Calculated properties

non-crystalline InGaZnO4, O atom (bonded to 2 In and 2 Zn; 3.47 Å from the defect) at an O vacancy holding one H (charge -1; as H on metal; the missing O was bonded to 1 In and 3 Zn; nearest metals In at 1.4 Å, Zn at 2.2 Å, Zn at 2.4 Å, Zn at 3.0 Å and In at 3.2 Å)
functional: LAK on r2SCAN geometries
remark: such values missed their lab check; a learned potential made the glass; metals trap two of the electrons, and in HSE06 such forms are almost never as stable as charge +1; includes a lasting rearrangement of the glass
quadrupole coupling C_Q of ¹⁷O: 3.37 MHz